Calculated properties

Formula  Space group  System  Method  Remark  Result
Ruddlesden-Popper Ba$_{2}$O$_{4}$Ru  -  -  MACE-MPA-0 (machine-learned potential)  -  volume 15.9 Å^3/atom
Nb$_{5}$P$_{6}$  No. 193  -  SevenNet-l3i5 (machine-learned potential)  -  enthalpy of formation -0.73 eV atom⁻¹
Cd$_{3}$SeTe$_{2}$  No. 119  (001) in-plane biaxial strain of +0.8%  DFT (PBEsol)  -  lattice constant a 4.543 Å; c lattice constant 18.77 Å; volumetric mass density 5.756 g cm⁻³; mean NN distance 2.738 Å; shortest Se nearest-neighbour distance 2.675 Å; longest Se bond length in the first coordination shell 2.675 Å
ordered InSb$_{0.25}$As$_{0.75}$  No. 215  -  SCAN  -  enthalpy of formation -0.27 eV atom⁻¹
ordered Cd$_{0.5}$Hg$_{0.5}$Se  No. 160  -  LAK  -  theoretical electronic band gap 0.27 eV
Bi$_{2}$CaMg$_{2}$  No. 164  -  PET-MAD-S 1.6 (machine-learned potential)  -  lowest zone-centre optic mode frequency (negative when imaginary) 57.54 1/cm
O$_{6}$SnSr$_{2}$Zr  No. 87  -  DFT (PBE)  doubtful  hole conductivity effective mass (directional harmonic mean) 2.549 m₀
AlInS$_{3}$  No. 12  -  DFT (PBEsol)  -  hole conductivity effective mass (directional harmonic mean) 0.335 m₀